Simulation summary

We ran DFT-r2SCAN on F on O's site next to Sr on Hf's site in HfO2 (Pca21) (remark: the host may rearrange around F_O–Sr_Hf(+2); the host may rearrange around Sr_Hf(+1)) and found that its binding energy (positive if they attract) (F_O(+1) + Sr_Hf(+1) → F_O–Sr_Hf(+2)) is 0.33 eV.